DFT results

HSE run on ordered CrSeI0.5Br0.5 in Imm2, #44 finished: calculated bandgap energy = 1.56 eV
r²SCAN run on CoPd4Cu3 in Im-3m finished: calculated bandgap energy = 0.00 eV
HSE run on Ni7O8 in Fm-3m, #225 finished: calculated bandgap energy = 2.62 eV
r²SCAN run on MnBe4Al in P-6m2, #187 finished: calculated bandgap energy = 0.00 eV
HSE run on LaPdSb in F-43m finished: calculated bandgap energy = 0.60 eV
HSE06+D3 run on RuNbO5 in P-1 finished: calculated bandgap energy = 2.00 eV
r²SCAN run on Zn3HfO5 in Pnma, #62 finished: calculated bandgap energy = 1.58 eV
r²SCAN run on TiMo4Ga2 in Pmmm, #47 finished: calculated bandgap energy = 0.00 eV
r²SCAN run on Y5B in Pmmn finished: calculated bandgap energy = 0.00 eV
DD-RSH-CAM with spin-orbit coupling run on BiOF in P213, #198 finished: calculated bandgap energy = 4.57 eV [measured: BiOF (P4/nmm): band gap = 3.64 eV]
HSE run on Y(OH)2Cl in P21/m finished: calculated bandgap energy = 6.20 eV
HSE run on K3Mg3Mn2Zn7SbP8 in Cm, #8 finished: calculated bandgap energy = 1.45 eV
r²SCAN+rVV10 run on ZrNbTe5 in P21/m, no spin finished: calculated bandgap energy = 0.00 eV
r²SCAN run on Ti5VCrSb in Pmm2, #25 finished: calculated bandgap energy = 0.00 eV
r²SCAN+rVV10 run on CoMn2Br6 in Pnnm, #58 finished: calculated bandgap energy = 1.18 eV
r²SCAN run on Sr2YBiSe5 in Cm finished: calculated bandgap energy = 2.39 eV
r²SCAN run on MoCrB4 in R3m, #160 finished: calculated bandgap energy = 0.00 eV
r²SCAN run on HTB-FeF3 finished: calculated bandgap energy = 2.53 eV
r²SCAN run on Ag2TaSbO6 in C2/m, #12 finished: calculated bandgap energy = 1.94 eV
HSE run on GaPa4Se3 in Pm-3m, #221 finished: calculated bandgap energy = 0.00 eV
HSE run on Na5HfP3 in P21/c finished: calculated bandgap energy = 1.77 eV
r²SCAN+U run on NaCoTaO4 in Pbcn finished: calculated bandgap energy = 3.10 eV
HSEsol run on LiAg2F6 in Pc finished: calculated bandgap energy = 1.94 eV
HSE run on Cs9Au7Sn2 in P-42m, #111 finished: calculated bandgap energy = 0.38 eV
HSE run on Cs2SiAs2 in Ibam, #72 finished: calculated bandgap energy = 1.78 eV
HSE run on chalcopyrite LiInTe2 finished: calculated bandgap energy = 2.32 eV [measured: band gap = 1.5 eV (tetragonal, direct)]
HSE run on Cs2SrCdI6 in I4/m finished: calculated bandgap energy = 3.38 eV
r²SCAN run on SrYO2 in Fd-3m, #227 finished: calculated bandgap energy = 0.00 eV
r²SCAN+U+rVV10 run on TiTaF7 in P21 finished: calculated bandgap energy = 0.57 eV
HSE run on Ba2ZnO3 in C2/c, #15 finished: calculated bandgap energy = 4.41 eV
r²SCAN run on ZrNbMoN5 in P21/c, #14 finished: calculated bandgap energy = 1.47 eV
r²SCAN+rVV10 run on GaCrMoTe4 in P3m1 finished: calculated bandgap energy = 0.00 eV